{"formula": "Ti at the fcc Ir Σ7 (321)[-111] symmetric tilt GB", "case": "substituting on the most compressed Ir site, one solute atom per 0.83 nm²", "xc": "DFT-r2SCAN", "remark": "this method missed its lab check", "segregation energy from substitutional solution in bulk iridium (negative when the solute is bound) [eV]": 0.12}